Compound & Symmetry & Theory & Calculated band gap [eV] \\
\hline
LaAu$_{2}$Pb$_{2}$ & I4/mmm & r²SCAN & 0.00 \\